* cubic InSe (indium selenide) (#216): PBE+D3(BJ) DOS within ~0.2 eV of E_F 0.593 states/eV per atom, ⟨v_F⟩ 4.791 10⁵ m/s, relative energy vs. the P6̄m2 polymorph 258.5 meV/atom